[rVV10] AlGa2B2N5 (space group #44), -3.6% (001) biaxial strain, out-of-plane dimension fixed: lowest zone-centre optic mode frequency (negative when imaginary) = 142.8 cm^-1